Simulation summary

[PBEsol on r2SCAN geometries] Sb atom occupying an W site in amorphous W39Si23N38, sample mean, one value per site (remark: not checked against measurements; a learned potential made the glass; some hops end in hardly any well; sites were chosen for an easy hop of the host's atom): barrier to hop into a neighbouring W vacancy = 1.32 eV
[r2SCAN] Be atom occupying an W site in amorphous W50Si20N30, sample mean, one value per site (remark: not checked against measurements; a learned potential made the glass; sites were chosen for an easy hop of the host's atom): barrier to hop into a neighbouring W vacancy = 0.70 eV